Calculated properties

- hexafluoroacetylacetone (enol) adsorbed on hydroxylated wurtzite ZnO(0001), with 5.6 bridging OH per nm², molecular adsorption, coverage 0.92 nm⁻²: r2SCAN+rVV10 (remark: the slab has an unscreened polarization field; a bond of the surface opens) deformation energy of the surface 3.29 eV, deformation energy of the adsorbate 3.65 eV, interaction energy of the deformed adsorbate and surface -9.44 eV, nonlocal dispersion term of the adsorption energy -0.60 eV
- HBr adsorbed on β-Si3N4(0001) bearing 6.0 Si–H bonds and 6.0 NH groups per nm², molecular adsorption, coverage 0.67 nm⁻²: r2SCAN+rVV10 (remark: at best metastable, as a reacted form is lower in r2SCAN+rVV10) deformation energy of the surface 0.04 eV, deformation energy of the adsorbate 0.06 eV, interaction energy of the deformed adsorbate and surface -0.45 eV, nonlocal dispersion term of the adsorption energy -0.11 eV, zero-point energy change on adsorption 0.04 eV, highest harmonic wavenumber of the adsorbate 1846 cm-1
- RuO4 on NH2/H-terminated Si(100)-(2×1), one of each per dimer, with the NH2 groups all on one side of the dimer row, molecular adsorption, coverage 0.85 nm⁻²: r2SCAN+rVV10 (remark: the gap nearly closes, so it's sensitive to the cell and method; at best metastable, as a reacted form is lower in r2SCAN+rVV10; a bond of the surface opens) deformation energy of the surface 2.18 eV, deformation energy of the adsorbate 3.11 eV, interaction energy of the deformed adsorbate and surface -8.21 eV, nonlocal dispersion term of the adsorption energy -0.27 eV, zero-point energy change on adsorption 0.02 eV, highest harmonic wavenumber of the adsorbate 969 cm-1
- C2H4 adsorbed on a free-standing hexagonal BN monolayer, molecular adsorption, coverage 0.74 nm⁻²: r2SCAN+rVV10 deformation energy of the surface 0.00 eV, deformation energy of the adsorbate 0.00 eV, interaction energy of the deformed adsorbate and surface -0.19 eV, nonlocal dispersion term of the adsorption energy -0.12 eV, zero-point energy change on adsorption 0.02 eV, highest harmonic wavenumber of the adsorbate 3216 cm-1
- SiMe4 adsorbed on fluorinated bixbyite Y2O3(111), with 3.1 bridging F per nm², molecular adsorption, coverage 0.52 nm⁻²: r2SCAN+rVV10 deformation energy of the surface 0.04 eV, deformation energy of the adsorbate 0.04 eV, interaction energy of the deformed adsorbate and surface -0.77 eV, nonlocal dispersion term of the adsorption energy -0.33 eV
- NF3 adsorbed on fluorinated anatase TiO2(101), with 5.2 terminal F and 5.2 bridging F per nm², molecular adsorption, coverage 0.86 nm⁻²: r2SCAN+rVV10 deformation energy of the surface 0.00 eV, deformation energy of the adsorbate 0.00 eV, interaction energy of the deformed adsorbate and surface -0.24 eV, nonlocal dispersion term of the adsorption energy -0.16 eV, zero-point energy change on adsorption 0.02 eV, highest harmonic wavenumber of the adsorbate 1050 cm-1
- NH2 adsorbed on bare α-Al2O3(1-102), coverage 0.82 per nm², intact: r2SCAN+rVV10 deformation energy of the surface 0.27 eV, deformation energy of the adsorbate 0.09 eV, interaction energy of the deformed adsorbate and surface -1.92 eV, nonlocal dispersion term of the adsorption energy -0.13 eV, zero-point energy change on adsorption 0.14 eV, highest harmonic wavenumber of the adsorbate 3546 cm-1